tetragonal YFeGa in P4/nmm, No. 129 | DFT (PBEsol) | heat of formation: -0.36 eV atom⁻¹
monoclinic Au2CuIn2 in C2/m, No. 12 | PET-OMat-S (machine-learned potential) (remark: doubtful: it relaxed to a cell whose proportions differ from the given one's by over 8%) | lowest q = 0 optical phonon frequency ν_opt (minus sign if imaginary): 35.00 cm⁻¹
tetragonal MoCoCu2 in P4/mmm, No. 123 | MACE-MPA-0 (machine-learned potential) | heat of formation: 0.33 eV atom⁻¹
MnFe5CoNi in Immm, -1.5% biaxial strain in the (001) plane | PBEsol+DMFT | computed energy band gap: 0.00 eV
C15H10O2 in P-1, at 0.5 GPa | GW (G₀W₀@r²SCAN) | computed lowest direct bandgap: 3.488 eV
LiPtPd2 in P4/mmm | HSE06 hybrid DFT | elastic Debye temperature θ_D: 277.9 K
tetragonal U2RuGa8 in P4/mmm, No. 123, +2.4% uniaxial strain along [001], other dimensions held | HSE06 hybrid DFT (remark: not the ground state; doubtful) | maximum spin magnetic moment on a single atom: 2.386 Bohr magnetons | ΔE vs. the undeformed cell: 5.715 meV/atom | longitudinal stress in uniaxial tension (+) or compression (−): 3.981 GPa
trigonal Ag2Cu7 in P-31m, No. 162 | HSE06 hybrid DFT | computed energy band gap: 0.00 eV
U4B3C5 in Pmm2 | HSE06 hybrid DFT | DOS near E_F (about ±0.4 eV): 0.659 states/eV per atom
CrMoP8 in C2 | PBEsol+DMFT | largest paramagnetic-state d-shell local moment at long times: 0.132 Bohr magnetons | largest instantaneous d-shell magnetic moment: 1.837 Bohr magnetons | effective mass enhancement: 1.145
tetragonal TiIr2Al5 in I4/mmm, No. 139 | HSE12 | computed energy band gap: 0.00 eV
orthorhombic PbMg2ZnTe4 in Pmm2, No. 25 | DFT (PBEsol) | m_h* (harmonic average over directions): 0.500 m_e
tetragonal Ba2Cu2CoO2Se2 in I4/mmm, No. 139 | r2SCAN meta-GGA (remark: doubtful) | mean atomic volume: 18.4 Å^3/atom
beta-WSi2, +1.6% uniaxial strain along [1-100] | PET-MAD-S 1.6 (machine-learned potential) | ΔE vs. the undeformed cell: 3.945 meV/atom | longitudinal stress in uniaxial tension (+) or compression (−): 5.792 GPa
orthorhombic CSe2 in Pbcn, No. 60 | r²SCAN+D3(BJ) (remark: doubtful) | m_e*: 1.11 m_e
HfZr3VO10 in R3m | DFT (PBEsol) | mean atomic volume: 10.3 Å^3/atom
half-Heusler ZrPdPb | TASK | m_e*: 0.54 m_e
trigonal Sn2Mg2SSe3 in P3m1, No. 156 | r2SCAN meta-GGA | mean atomic volume: 30.5 Å^3/atom
tetragonal Na2HCl in P4/mmm, No. 123 | PET-OMAD-S (machine-learned potential) | bulk elastic modulus: 24 GPa
trigonal PtCu5In4 in P3m1, No. 156, on the lattice of PtCu5Al4 | HSE06 hybrid DFT | computed energy band gap: 0.00 eV
tetragonal Cu2ZnGeTe4 in I-42m, No. 121, -0.5% biaxial strain in the (110) plane | r2SCAN meta-GGA | computed energy band gap: 0.00 eV
hexagonal LiLaPd in P-62m, No. 189 | PET-OMat-S (machine-learned potential) | heat of formation: -0.56 eV atom⁻¹
monoclinic InGaAl3Sb5 in Cm, No. 8, -0.8% biaxial strain in the (001) plane | r2SCAN meta-GGA | a: 22.75 angstrom | cell length b: 4.382 angstrom | c-axis lattice parameter: 6.289 angstrom | ρ_calc: 4.811 g/cc | mean nearest-neighbour distance: 2.675 angstrom | shortest In nearest-neighbour distance: 2.792 angstrom
tetragonal MgRuCo2C in P4/mmm, No. 123, -3% biaxial strain in the (001) plane | DFT-LDA | total magnetic moment per atom: 0.00 μB per atom
rhombohedral IrNiGe2Si2 in R-3m, No. 166 | RPA@r²SCAN | heat of formation: -0.17 eV atom⁻¹
triclinic CsRb3Cd4O2S4 in P1, No. 1, on the lattice of CsRb3Cd4O2Se4 | GW (G₀W₀@r²SCAN) | computed energy band gap: 2.70 eV
NbS2, isolated sheet, +2% uniaxial strain in its plane, at right angles to a shortest lattice vector, other dimensions held | WC | DOS near E_F (about ±0.2 eV): 0.635 states/eV per atom | ΔE vs. the undeformed cell: 3.784 meV/atom | uniaxial stress as force per unit width (positive for tension): 1.830 N/m
Hg3Zn2S5 in Cm | EV93 | m_h* (harmonic average over directions): 0.302 m_e
monoclinic ordered Zn0.5Hg0.5S in P2_1/m, No. 11 | B3LYP | computed lowest direct bandgap: 2.061 eV
monoclinic SrScFe4Ge4 in C2/m, No. 12 | MACE-MPA-0 (machine-learned potential) | heat of formation: -0.29 eV atom⁻¹
C23H11F5Se2S2 in P-1 | PBEsol+D3 | computed lowest direct bandgap: 1.384 eV
Nb2SSeTe2 in P3m1, P3m1 order with 20% unlike pairs | r²SCAN+rVV10 | DOS near E_F (about ±0.4 eV): 0.705 states/eV per atom | energy relative to the P3m1 ordering with 0% unlike pairs: -1.455 meV/atom